formula & symmetry & method & calculated Eg [eV] \\
\hline
MgFeGe & P4/nmm & r2SCAN & 0.0 \\
ZnSiAsP & I212121 & HSE06 & 1.8 \\
Hf2IBr3 & Cm, No. 8 & HSE06 & 1.2 \\
NOCl2 & P2_1, No. 4 & r2SCAN+D3 & 1.9 \\
H2Cl2O5 & P1, No. 1 & r2SCAN+D4 & 3.9 \\
RbHgCl3 & Pm-3m & r2SCAN+rVV10 & 0.0 \\
Mg2ZnN2 & C2/c, No. 15 & DD-r2SCANH with spin-orbit coupling & 2.6 \\
PbPdF4 & I4/mcm, No. 140 & DD-r2SCANH with spin-orbit coupling & 4.3 \\